CuMg$_2$As$_2$O$_8$ (space group No. 2) by PBEsol+SOC -> largest local spin magnetic moment μ$_{spin}$ 0.603 μ_B, maximum on-site orbital magnetic moment (absolute value) 0.093 μ_B
Ti$_2$Zr$_2$C$_3$ (space group No. 12), +4.5% [001]/[010] shear strain by PBEsol+DMFT -> largest long-lived d-shell local moment in the paramagnetic state 0.103 μ_B, instantaneous d-shell moment (maximum over sites) 1.516 μ_B, mass enhancement m*/m 1.069
SnCuAg$_2$Se$_4$ (space group No. 82) by GAM -> calculated electronic band gap 0.0 eV
Ir$_3$La$_4$Ge (space group No. 25) by DFT-r2SCAN -> density of states within about 0.2 eV of the Fermi energy 0.556 states/eV per atom
CTe$_2$ (space group No. 136) by SCAN+rVV10 -> E$_{form}$ 1.2 eV/atom
Ga4AlAs5 (space group I-4), +1.5% biaxial strain in the (001) plane by DFT-PBEsol (remark: without LO-TO splitting) -> top zone-centre optical mode 339 cm-1
Cs$_6$OTe$_2$ (space group No. 164), at a pressure of 0.5 GPa by rev-vdW-DF2 -> calculated minimum vertical band gap 1.831 eV
ZrSnPb$_2$O$_6$ (space group No. 123), keeping the Pb$_2$SnTiO$_6$ lattice by DFT-r2SCAN -> average nearest-neighbour interatomic distance 2.159 Å, average distance from the Zr site to its 6 nearest neighbors 2.016 Å
Ga3Al2P4Sb (space group Imm2), +3% biaxial strain in the (001) plane by DFT-PBEsol -> harmonic average of the effective mass of holes over crystal directions 0.235 m0, strain energy E$_s$ 13.60 meV per atom, direction-averaged in-plane stress σ$_{ip}$ (positive for tension) 3.282 GPa
C3H3BrO2 (space group Cmc21), at 4 GPa by vdW-DF-C09 (remark: doubtful) -> electron band mass 2.75 m0
CoMn$_2$N (space group No. 187) by DFT-r2SCAN (remark: doubtful: the run may have ended in a false, metastable or unconverged electronic or spin state) -> magnetic moment 0.9 μ_B/atom
ZrGa2-type Al$_2$Ti, +2.25% (100) biaxial strain by DFT-HSE06 -> calculated electronic band gap 0.0 eV
Zn2Hg2SSe3 (space group P3m1), +1.6% biaxial strain in the (0001) plane by GAM -> strain energy E$_s$ 3.036 meV per atom, direction-averaged in-plane stress σ$_{ip}$ (positive for tension) 1.196 GPa
Bi$_3$Hg$_3$Te$_5$Se (space group No. 8) by PET-OMAD-S (machine-learned potential) (remark: doubtful: the cells may differ in a second way, such as a distortion that only some of them made, so their differences needn't come from the stated change) -> G$_{VRH}$ 10.76 GPa, E$_{Hill}$ 29.89 GPa
ordered KZr$_{0.5}$Ti$_{0.5}$O$_3$ (space group No. 8), uniaxial strain ε = -0.8% along [100] by PET-OMAD-S (machine-learned potential) -> volume 13 Å^3/atom
Sn$_2$InAuNi$_8$ (space group No. 156), at a pressure of 8 GPa by DFT-HSE06 -> density of states within about 0.4 eV of the Fermi energy 0.413 states/eV per atom
URuIn5 (space group P4/mmm) by DFT-PBEsol (remark: not the ground state) -> magnetic moment 0.3 μ_B/atom
Zn$_2$La (space group No. 74), -0.75% (010) biaxial strain by PET-MAD-S 1.6 (machine-learned potential) -> strain energy E$_s$ 0.591 meV per atom, direction-averaged in-plane stress σ$_{ip}$ (positive for tension) -0.571 GPa
ordered Ca$_3$Sn$_{0.5}$Si$_{0.5}$O (space group No. 123), P4/mmm-ordered, unlike-pair fraction 67% by LAK -> calculated electronic band gap 0.2 eV
Ga$_3$ZnNi$_4$La$_2$ (space group No. 115) by vdW-DF (remark: doubtful: it includes the strain energy of another functional's geometry) -> E$_{form}$ -0.5 eV/atom
HfSeTe (space group No. 24) by DFT-PBEsol -> calculated electronic band gap 1.0 eV
Sn$_2$VSSe$_5$ (space group No. 156), keeping the TaSn$_2$SSe$_5$ lattice by DFT (LDA) -> density of states within about 0.2 eV of the Fermi energy 0.379 states/eV per atom, electron spin polarization in an energy window around E$_F$ 69.39 %, largest local spin magnetic moment μ$_{spin}$ 1.320 μ_B
AlPd$_3$ (space group No. 194) by DFT-PBEsol -> density of states within about 0.2 eV of the Fermi energy 0.831 states/eV per atom
AlCr$_4$Mo (space group No. 216) by HSEsol -> volume 12 Å^3/atom